| compound | case | method | remark | result |
|---|---|---|---|---|
| Si2N2O/Si(001) interface | Si dangling bond (backed by two N and one O) with added OH (charge 0; 3.9 Å into the amorphous Si2N2O from the interface; nearest its centre are O at 0.5 Å, H at 1.0 Å and Si at 1.3 Å) in a stack | PBEsol on HSE06 geometries | atoms' shifts narrowly missed their lab check; one small model of the interface | Si 2p ΔBE due to the defect (initial state, single atom, r = 1.3 Å from the defect centre) 0.09 eV; O 1s ΔBE due to the defect (initial state, single atom, r = 2.2 Å from the defect centre) -0.02 eV; defect-induced N 1s core-level binding energy shift (initial-state approximation, mean of 2 atoms at 2.6 Å from the defect centre) -0.09 eV; O 1s ΔBE due to the defect (initial state, single atom, r = 2.6 Å from the defect centre) 0.41 eV; O 1s ΔBE due to the defect (initial state, single atom, r = 3.0 Å from the defect centre) -0.16 eV; Si 2p ΔBE due to the defect (initial state, single atom, r = 3.1 Å from the defect centre) -0.04 eV |
| wz-AlN:Zn,Ti with 16.7% Zn and 16.7% Ti as percentages of all cation sites | (0001) film at 0% biaxial strain, one quasi-random Al32Zn8Ti8N48 cell, single domain | LDA | not checked against measurements | e33 1.82 C/m2; e31 -0.62 C/m2; e15 -0.28 C/m2; e31,f piezoelectric coefficient of a substrate-clamped film -1.45 C/m2 |